First-principles data

formula, symmetry, system, theory, result
F₈Ni₅O, P1̄, -, r2SCANh, average volume per atom 11.0 Å^3/atom
Be₄PoTe₃, Pmn2₁, Hᵢ, "r2SCAN+rVV10, against HSE06's band edges", "ionisation energy of the defect's deepest level with respect to the closer band edge 0.49 eV; donor transition level below the conduction band minimum 2.15 eV; EA − EV 0.49 eV; E_f(H_i⁺, EF = E_VBM) 1.67 eV"
Mg8Hg7TcTe16, R3m, -, r2SCAN+rVV10, formation enthalpy -0.52 eV per atom
In2ONF, Ibca, -, r2SCAN+rVV10, average volume per atom 13.7 Å^3/atom